Calculated properties

## AlH(acac) adsorbed on the Al/Ru-terminated (110) surface of RuAl, acac: acetylacetonate
rev-vdW-DF2 results
Al-H bond length within the adsorbate: 1.90 Å